quartz (silica) (space group P3$_{2}$21), S-for-O substitution paired with a S-for-O substitution, charge 0, atom: S with 2 Si at 2.08 to 2.09 Å, part of the defect by r²SCAN ΔSCF (remark: such values missed their lab check, which had only other elements) → S 2p binding energy minus that of sulfur substituting for oxygen in charge state 0 0.01 eV, S 2p BE shift due to initial-state effects, relative to the S-on-O defect at q = 0 0.05 eV, final-state contribution to the S 2p core-level shift relative to S on the O site in charge state 0 -0.04 eV
tungstenite (tungsten disulfide) (space group P6$_{3}$/mmc), N-for-S substitution paired with a vacant S site, 2H polytype, at the measured lattice, charge -1, atom: S with 3 W at 2.37 to 2.39 Å, 3.2 Å from the defect by PBEsol ΔSCF on r²SCAN geometries (remark: such values missed their lab check, which had only other elements) → S 2p core-level shift (CLS) referenced to the ideal bulk crystal -0.54 eV